| Formula | Case | Theory | Remark | Result |
|---|---|---|---|---|
| a 4-layer stack of InSe in AbbA BccB CaaC AbbA stacking | sites lettered from the bottom, anions in capitals | LDA | not checked against measurements; the LDA lacks long-range dispersion | binding energy per interface between layers 10.21 meV Å⁻² |
| gaseous cyclo[CH2CH2CH2CH2CHCH] | - | PBE0-D3(BJ) | - | total dipole moment 0.37 D; ε_HOMO -6.85 eV; computed frontier orbital energy gap 6.69 eV; vibrational zero-point energy 384.8 kJ mol⁻¹; absolute entropy at 298 K and standard pressure 309 J/(mol K) |